Computed values

Formula; System; Method; Result
the first transition state in the aqueous cleavage of the Ge-Ge bond of Ge(OH)2-Ge on an edge of a ten-atom cage cut from germanium and capped with H, as on a (100) face (a cluster model of germanium) by OH⁻; "3 further explicit waters, etchant at 1 mol/L, associative path; at this point: Ge-O forms"; ωB97M-V/SMD//B3LYP-D4; "Ge-Ge Wiberg bond order (bond to the leaving group) 0.91; intrinsic atomic orbital charge on the central Ge 0.97 e; intrinsic atomic orbital charge on the leaving Ge 0.00 e; Ge-O Wiberg bond order (forming bond) 0.09"
the first transition state in the aqueous oxidation of the Ge-Ge bond of Ge(OH)3-GeH3 (a cluster model of germanium) by H2O2 with HF; "3 further explicit waters, etchant at 1 mol/L, its parts already together, multistep oxidation; at this point: Ge-O forms, Ge-Ge breaks and 2 H transfers"; ωB97M-V/SMD//B3LYP-D4; "Ge-Ge Wiberg bond order (bond to the leaving group) 0.37; intrinsic atomic orbital charge on the central Ge 1.00 e; intrinsic atomic orbital charge on the leaving Ge 0.65 e"
the first transition state in the aqueous cleavage of the Ge-Ge bond of GeH2(OH)-GeH3 (a cluster model of germanium) by water (helped by NH3); "3 further explicit waters, etchant at 1 mol/L, associative path; at this point: Ge-O forms and H transfer"; ωB97M-V/SMD//B3LYP-D4; "Ge-Ge Wiberg bond order (bond to the leaving group) 0.97; intrinsic atomic orbital charge on the central Ge 0.67 e; intrinsic atomic orbital charge on the leaving Ge 0.24 e; Ge-O Wiberg bond order (forming bond) 0.22"
first intermediate in the aqueous cleavage of the Ge-Ge bond of Ge(OH)3-GeH3 (a cluster model of germanium) by acid hydrolysis with H3O⁺; "3 further explicit waters, etchant at 1 mol/L, associative path; at this point: adduct"; ωB97M-V/SMD//B3LYP-D4; "Ge-Ge Wiberg bond order (bond to the leaving group) 0.91; intrinsic atomic orbital charge on the central Ge 1.31 e; intrinsic atomic orbital charge on the leaving Ge 0.32 e"
second transition state in the aqueous cleavage of the Ge-Ge bond of Ge(GeH3)3-GeH3 (a cluster model of germanium) by HF with H3O⁺; "3 further explicit waters, etchant at 1 mol/L, its parts already together, dissociative path; at this point: Ge-F forms and 2 H transfers"; ωB97M-V/SMD//B3LYP-D4; "Ge-Ge Wiberg bond order (bond to the leaving group) 0.18; intrinsic atomic orbital charge on the central Ge 0.22 e; intrinsic atomic orbital charge on the leaving Ge 0.63 e"